We ran r2SCAN on rhombohedral LuCuO2 in R-3m, rhombohedral (temperature: 300, grain: 20) and found that its lattice thermal conductivity in its best direction at 300 K by the Boltzmann equation in r2SCAN is 22.14 W/(m K), its mean lattice thermal conductivity with one isotope of each element at 300 K by the Boltzmann equation in r2SCAN is 20.41 W/(m K), its share of the heat-carrying phonons' scattering that is by four-phonon collisions at 300 K by the Boltzmann equation in r2SCAN is 15.0 %, its free path beyond which half of the heat is carried at 300 K by the Boltzmann equation in r2SCAN is 168.1 nm, its lattice thermal conductivity along a at 300 K by the Boltzmann equation in r2SCAN is 19.25 W/(m K) and its lattice thermal conductivity along b at 300 K by the Boltzmann equation in r2SCAN is 19.25 W/(m K).
When monoclinic ZnSnSbP in Cc, monoclinic is calculated with r2SCAN+rVV10, the lattice thermal conductivity in its best direction at 300 K by the Boltzmann equation in r2SCAN is 13.67 W/(m K).
We ran r2SCAN on tetragonal GeSi3C4 in I-42m, tetragonal (temperature: 300, grain: 20) and found that its lattice thermal conductivity in its best direction at 300 K by the Boltzmann equation in r2SCAN is 184.48 W/(m K), its mean lattice thermal conductivity with one isotope of each element at 300 K by the Boltzmann equation in r2SCAN is 226.04 W/(m K), its share of the heat-carrying phonons' scattering that is by four-phonon collisions at 300 K by the Boltzmann equation in r2SCAN is 1.0 %, its free path beyond which half of the heat is carried at 300 K by the Boltzmann equation in r2SCAN is 684.0 nm, its lattice thermal conductivity along a at 300 K by the Boltzmann equation in r2SCAN is 184.48 W/(m K) and its lattice thermal conductivity along b at 300 K by the Boltzmann equation in r2SCAN is 184.48 W/(m K).
When ZnInPS in R3m is calculated with r2SCAN, the lattice thermal conductivity in its best direction at 300 K by the Boltzmann equation in r2SCAN is 15.17 W/(m K).
We ran r2SCAN+rVV10 on CsGaSe2-mC64 (temperature: 300) and found that its lattice thermal conductivity in its best direction at 300 K by the Boltzmann equation in r2SCAN is 1.08 W/(m K), its mean lattice thermal conductivity with one isotope of each element at 300 K by the Boltzmann equation in r2SCAN is 0.87 W/(m K), its share of the heat-carrying phonons' scattering that is by four-phonon collisions at 300 K by the Boltzmann equation in r2SCAN is 11.1 %, its free path beyond which half of the heat is carried at 300 K by the Boltzmann equation in r2SCAN is 20.7 nm, its lattice thermal conductivity along a at 300 K by the Boltzmann equation in r2SCAN is 1.08 W/(m K) and its lattice thermal conductivity along b at 300 K by the Boltzmann equation in r2SCAN is 1.08 W/(m K).
We ran r2SCAN+rVV10 on cubic Ag3TaSe4 in P-43m, cubic (temperature: 300) and found that its lattice thermal conductivity in its best direction at 300 K by the Boltzmann equation in r2SCAN is 1.50 W/(m K), its mean lattice thermal conductivity with one isotope of each element at 300 K by the Boltzmann equation in r2SCAN is 1.50 W/(m K), its share of the heat-carrying phonons' scattering that is by four-phonon collisions at 300 K by the Boltzmann equation in r2SCAN is 45.1 %, its free path beyond which half of the heat is carried at 300 K by the Boltzmann equation in r2SCAN is 38.3 nm, its lattice thermal conductivity along a at 300 K by the Boltzmann equation in r2SCAN is 1.50 W/(m K) and its lattice thermal conductivity along b at 300 K by the Boltzmann equation in r2SCAN is 1.50 W/(m K).
When orthorhombic Sn3TeSe2 in Pnma, orthorhombic (temperature: 300) is calculated with r2SCAN+rVV10, the lattice thermal conductivity in its best direction at 300 K by the Boltzmann equation in r2SCAN is 1.60 W/(m K), the mean lattice thermal conductivity with one isotope of each element at 300 K by the Boltzmann equation in r2SCAN is 1.09 W/(m K), the share of the heat-carrying phonons' scattering that is by four-phonon collisions at 300 K by the Boltzmann equation in r2SCAN is 12.7 %, the free path beyond which half of the heat is carried at 300 K by the Boltzmann equation in r2SCAN is 16.5 nm, the lattice thermal conductivity along a at 300 K by the Boltzmann equation in r2SCAN is 0.70 W/(m K) and the lattice thermal conductivity along b at 300 K by the Boltzmann equation in r2SCAN is 1.60 W/(m K).
We ran r2SCAN on K2AuAl3Te6 in C2/c (temperature: 300) and found that its lattice thermal conductivity in its best direction at 300 K by the Boltzmann equation in r2SCAN is 0.48 W/(m K), its mean lattice thermal conductivity with one isotope of each element at 300 K by the Boltzmann equation in r2SCAN is 0.38 W/(m K), its share of the heat-carrying phonons' scattering that is by four-phonon collisions at 300 K by the Boltzmann equation in r2SCAN is 18.1 %, its free path beyond which half of the heat is carried at 300 K by the Boltzmann equation in r2SCAN is 23.5 nm, its lattice thermal conductivity along a at 300 K by the Boltzmann equation in r2SCAN is 0.48 W/(m K) and its lattice thermal conductivity along b at 300 K by the Boltzmann equation in r2SCAN is 0.43 W/(m K).
When tetragonal LaYO2Te in I4mm, tetragonal (temperature: 300) is calculated with r2SCAN, the lattice thermal conductivity in its best direction at 300 K by the Boltzmann equation in r2SCAN is 6.70 W/(m K), the mean lattice thermal conductivity with one isotope of each element at 300 K by the Boltzmann equation in r2SCAN is 5.28 W/(m K), the share of the heat-carrying phonons' scattering that is by four-phonon collisions at 300 K by the Boltzmann equation in r2SCAN is 10.6 %, the free path beyond which half of the heat is carried at 300 K by the Boltzmann equation in r2SCAN is 9.9 nm, the lattice thermal conductivity along a at 300 K by the Boltzmann equation in r2SCAN is 6.70 W/(m K) and the lattice thermal conductivity along b at 300 K by the Boltzmann equation in r2SCAN is 6.70 W/(m K).
We ran r2SCAN on BePt4S5 in I-4m2 (temperature: 300) and found that its lattice thermal conductivity in its best direction at 300 K by the Boltzmann equation in r2SCAN is 59.19 W/(m K), its mean lattice thermal conductivity with one isotope of each element at 300 K by the Boltzmann equation in r2SCAN is 49.17 W/(m K), its share of the heat-carrying phonons' scattering that is by four-phonon collisions at 300 K by the Boltzmann equation in r2SCAN is 8.0 %, its free path beyond which half of the heat is carried at 300 K by the Boltzmann equation in r2SCAN is 157.5 nm, its lattice thermal conductivity along a at 300 K by the Boltzmann equation in r2SCAN is 59.19 W/(m K) and its lattice thermal conductivity along b at 300 K by the Boltzmann equation in r2SCAN is 59.19 W/(m K).
We ran r2SCAN on tetragonal ScSbO4 in I41md, tetragonal and found that its lattice thermal conductivity in its best direction at 300 K by the Boltzmann equation in r2SCAN is 22.05 W/(m K) and its ratio of the lattice thermal conductivity to the linear expansion at 300 K in r2SCAN is 5.22 MW/m.
We ran r2SCAN on trigonal Pt2HfO6 in P-31m, trigonal (temperature: 300) and found that its lattice thermal conductivity in its best direction at 300 K by the Boltzmann equation in r2SCAN is 35.20 W/(m K), its mean lattice thermal conductivity with one isotope of each element at 300 K by the Boltzmann equation in r2SCAN is 31.50 W/(m K), its share of the heat-carrying phonons' scattering that is by four-phonon collisions at 300 K by the Boltzmann equation in r2SCAN is 3.0 %, its free path beyond which half of the heat is carried at 300 K by the Boltzmann equation in r2SCAN is 114.1 nm, its lattice thermal conductivity along a at 300 K by the Boltzmann equation in r2SCAN is 35.20 W/(m K) and its lattice thermal conductivity along b at 300 K by the Boltzmann equation in r2SCAN is 35.20 W/(m K).
When rhombohedral LaGa(BO3)2 in R-3, rhombohedral (temperature: 300) is calculated with r2SCAN, the lattice thermal conductivity in its best direction at 300 K by the Boltzmann equation in r2SCAN is 4.39 W/(m K), the mean lattice thermal conductivity with one isotope of each element at 300 K by the Boltzmann equation in r2SCAN is 4.10 W/(m K), the share of the heat-carrying phonons' scattering that is by four-phonon collisions at 300 K by the Boltzmann equation in r2SCAN is 9.7 %, the free path beyond which half of the heat is carried at 300 K by the Boltzmann equation in r2SCAN is 13.2 nm, the lattice thermal conductivity along a at 300 K by the Boltzmann equation in r2SCAN is 4.39 W/(m K) and the lattice thermal conductivity along b at 300 K by the Boltzmann equation in r2SCAN is 4.39 W/(m K).
We ran r2SCAN+rVV10 on orthorhombic TlNbSe3 in P212121, orthorhombic (temperature: 300) and found that its lattice thermal conductivity in its best direction at 300 K by the Boltzmann equation in r2SCAN is 1.49 W/(m K), its mean lattice thermal conductivity with one isotope of each element at 300 K by the Boltzmann equation in r2SCAN is 0.75 W/(m K), its share of the heat-carrying phonons' scattering that is by four-phonon collisions at 300 K by the Boltzmann equation in r2SCAN is 15.0 %, its free path beyond which half of the heat is carried at 300 K by the Boltzmann equation in r2SCAN is 3.0 nm, its lattice thermal conductivity along a at 300 K by the Boltzmann equation in r2SCAN is 0.39 W/(m K) and its lattice thermal conductivity along b at 300 K by the Boltzmann equation in r2SCAN is 1.49 W/(m K).
We ran r2SCAN+rVV10 on monoclinic BaAs2O6 in C2, monoclinic (temperature: 300) and found that its lattice thermal conductivity in its best direction at 300 K by the Boltzmann equation in r2SCAN is 0.90 W/(m K), its mean lattice thermal conductivity with one isotope of each element at 300 K by the Boltzmann equation in r2SCAN is 0.80 W/(m K), its share of the heat-carrying phonons' scattering that is by four-phonon collisions at 300 K by the Boltzmann equation in r2SCAN is 22.0 %, its free path beyond which half of the heat is carried at 300 K by the Boltzmann equation in r2SCAN is 7.9 nm, its lattice thermal conductivity along a at 300 K by the Boltzmann equation in r2SCAN is 0.90 W/(m K) and its lattice thermal conductivity along b at 300 K by the Boltzmann equation in r2SCAN is 0.74 W/(m K).
We ran r2SCAN on monoclinic SrCaLuInTe4 in P2/m, monoclinic (temperature: 300) and found that its lattice thermal conductivity in its best direction at 300 K by the Boltzmann equation in r2SCAN is 1.96 W/(m K), its mean lattice thermal conductivity with one isotope of each element at 300 K by the Boltzmann equation in r2SCAN is 1.81 W/(m K), its share of the heat-carrying phonons' scattering that is by four-phonon collisions in r2SCAN at 300 K is 18 %, its free path beyond which half of the heat is carried at 300 K by the Boltzmann equation in r2SCAN is 15.9 nm, its lattice thermal conductivity along a at 300 K by the Boltzmann equation in r2SCAN is 1.81 W/(m K) and its lattice thermal conductivity along b at 300 K by the Boltzmann equation in r2SCAN is 1.96 W/(m K).
We ran r2SCAN+rVV10 on SrSe3 in Pca21 and found that its lattice thermal conductivity in its best direction at 300 K by the Boltzmann equation in r2SCAN is 0.59 W/(m K).
We ran r2SCAN on sillimanite (Al2SiO5) (temperature: 300) and found that its lattice thermal conductivity in its best direction at 300 K by the Boltzmann equation in r2SCAN is 28.39 W/(m K), its mean lattice thermal conductivity with one isotope of each element at 300 K by the Boltzmann equation in r2SCAN is 18.83 W/(m K), its share of the heat-carrying phonons' scattering that is by four-phonon collisions at 300 K by the Boltzmann equation in r2SCAN is 8.4 %, its free path beyond which half of the heat is carried at 300 K by the Boltzmann equation in r2SCAN is 55.0 nm, its lattice thermal conductivity along a at 300 K by the Boltzmann equation in r2SCAN is 13.33 W/(m K) and its lattice thermal conductivity along b at 300 K by the Boltzmann equation in r2SCAN is 14.04 W/(m K). Measurements on it find a thermal conductivity of 9.1 W/(m K) (sillimanite, 293 K).
We ran r2SCAN+rVV10 on orthorhombic In4P2Te3 in Imm2, orthorhombic (temperature: 300) and found that its lattice thermal conductivity in its best direction at 300 K by the Boltzmann equation in r2SCAN is 5.97 W/(m K), its mean lattice thermal conductivity with one isotope of each element at 300 K by the Boltzmann equation in r2SCAN is 3.65 W/(m K), its share of the heat-carrying phonons' scattering that is by four-phonon collisions at 300 K by the Boltzmann equation in r2SCAN is 22.8 %, its free path beyond which half of the heat is carried at 300 K by the Boltzmann equation in r2SCAN is 37.4 nm, its lattice thermal conductivity along a at 300 K by the Boltzmann equation in r2SCAN is 5.97 W/(m K) and its lattice thermal conductivity along b at 300 K by the Boltzmann equation in r2SCAN is 2.10 W/(m K).
When monoclinic BeAlF5 in C2/c, monoclinic (temperature: 300, grain: 20) is calculated with r2SCAN, the lattice thermal conductivity in its best direction at 300 K by the Boltzmann equation in r2SCAN is 11.53 W/(m K), the mean lattice thermal conductivity with one isotope of each element at 300 K by the Boltzmann equation in r2SCAN is 8.32 W/(m K), the share of the heat-carrying phonons' scattering that is by four-phonon collisions at 300 K by the Boltzmann equation in r2SCAN is 11.4 %, the free path beyond which half of the heat is carried at 300 K by the Boltzmann equation in r2SCAN is 10.1 nm, the lattice thermal conductivity along a at 300 K by the Boltzmann equation in r2SCAN is 10.89 W/(m K) and the lattice thermal conductivity along b at 300 K by the Boltzmann equation in r2SCAN is 4.58 W/(m K).
We ran r2SCAN on La2SnO5 in Pnma (temperature: 300) and found that its lattice thermal conductivity in its best direction at 300 K by the Boltzmann equation in r2SCAN is 7.21 W/(m K), its mean lattice thermal conductivity with one isotope of each element at 300 K by the Boltzmann equation in r2SCAN is 4.69 W/(m K), its share of the heat-carrying phonons' scattering that is by four-phonon collisions at 300 K by the Boltzmann equation in r2SCAN is 9.1 %, its free path beyond which half of the heat is carried at 300 K by the Boltzmann equation in r2SCAN is 61.7 nm, its lattice thermal conductivity along a at 300 K by the Boltzmann equation in r2SCAN is 3.61 W/(m K) and its lattice thermal conductivity along b at 300 K by the Boltzmann equation in r2SCAN is 7.21 W/(m K).
When ZnBe2O3 in Cmc21 (temperature: 300) is calculated with r2SCAN, the lattice thermal conductivity in its best direction at 300 K by the Boltzmann equation in r2SCAN is 34.16 W/(m K), the mean lattice thermal conductivity with one isotope of each element at 300 K by the Boltzmann equation in r2SCAN is 33.36 W/(m K), the share of the heat-carrying phonons' scattering that is by four-phonon collisions at 300 K by the Boltzmann equation in r2SCAN is 3.5 %, the free path beyond which half of the heat is carried at 300 K by the Boltzmann equation in r2SCAN is 286.6 nm, the lattice thermal conductivity along a at 300 K by the Boltzmann equation in r2SCAN is 29.23 W/(m K) and the lattice thermal conductivity along b at 300 K by the Boltzmann equation in r2SCAN is 32.89 W/(m K).
When tetragonal CuZnAuSiTe4 in I-4, tetragonal (temperature: 300) is calculated with r2SCAN+rVV10, the lattice thermal conductivity in its best direction at 300 K by the Boltzmann equation in r2SCAN is 1.21 W/(m K), the mean lattice thermal conductivity with one isotope of each element at 300 K by the Boltzmann equation in r2SCAN is 1.09 W/(m K), the share of the heat-carrying phonons' scattering that is by four-phonon collisions at 300 K by the Boltzmann equation in r2SCAN is 23.0 %, the free path beyond which half of the heat is carried at 300 K by the Boltzmann equation in r2SCAN is 22.4 nm, the lattice thermal conductivity along a at 300 K by the Boltzmann equation in r2SCAN is 1.21 W/(m K) and the lattice thermal conductivity along b at 300 K by the Boltzmann equation in r2SCAN is 1.21 W/(m K).
We ran r2SCAN on hexagonal IrBO3 in P63/m, hexagonal and found that its lattice thermal conductivity in its best direction at 300 K by the Boltzmann equation in r2SCAN is 71.46 W/(m K).